Computed values

WTiN$_{2}$ [#156] was studied in PBE, where its formation energy equals -0.76 eV/atom. Ni$_{5}$PtFe$_{2}$ [#123] was studied in PBEsol, where its formation energy equals -0.12 eV/atom. Si$_{2}$CGe [#160] was studied in LAK (remark: doubtful: it includes the strain energy of another functional's geometry), where its formation energy equals 0.45 eV/atom. Within LDA, WSi$_{2}$C$_{3}$ [#44] (remark: doubtful: it includes the strain energy of another functional's geometry) is found to have a formation energy of 0.30 eV/atom. Bi$_{3}$La$_{5}$ [#193] was studied in r²SCAN, where its formation energy equals -1.00 eV/atom. Within r²SCAN, Ti$_{2}$HfC$_{3}$ [#139] is found to have a formation energy of -1.04 eV/atom. Within LDA, W3MoS6Se2 [P3m1] (remark: doubtful: it includes the strain energy of another functional's geometry) is found to have a formation energy of -0.93 eV/atom. Within revPBE, SnKAs [#194] (remark: doubtful: it includes the strain energy of another functional's geometry) is found to have a formation energy of -0.17 eV/atom. Within PET-MAD-S 1.6 (machine-learned potential), Mo$_{2}$NbV$_{2}$C$_{5}$ [#139] is found to have a formation energy of -0.31 eV/atom. Within PBE, ordered Cs$_{0.5}$Li$_{0.5}$S [#156] is found to have a formation energy of -0.72 eV/atom. NbGaS$_{4}$ [#187] was studied in PBE+D3(BJ), where its formation energy equals -0.67 eV/atom. InAgAu$_{4}$La$_{2}$ [#166] was studied in optB86b-vdW (remark: doubtful: it includes the strain energy of another functional's geometry), where its formation energy equals -0.65 eV/atom. PbGeCO [#156] was studied in PBEsol, where its formation energy equals 0.39 eV/atom. Within MACE-MPA-0 (machine-learned potential), AgRbCsSbCl$_{6}$ [#216] is found to have a formation energy of -1.40 eV/atom. Within PBE+U, CuMn$_{2}$Sr$_{2}$O$_{5}$ [#12] is found to have a formation energy of -2.23 eV/atom. PdAuCu2Sn2 [Cmmm] was studied in PBEsol (remark: doubtful: it includes the strain energy of another functional's geometry), where its formation energy equals -0.19 eV/atom.